Simulation summary

According to rVV10, the neutral Te vacancy (V<sub>Te</sub>) in Pt3 S4 Te2 in C2/m, No. 12 (27-atom cell) has a density of states within about 0.4 eV of the Fermi level of 0.320 states/eV per atom. According to r2SCAN+SOC, Al-site Ge (Ge<sub>Al</sub>) (next to 6 Al, 2 Cu, 2 Ti and 2 W) in Al8 Cu1 Ti2 W1 in Amm2, No. 38 (1 in 24) has a density of states within about 0.4 eV of the Fermi level of 0.414 states/eV per atom.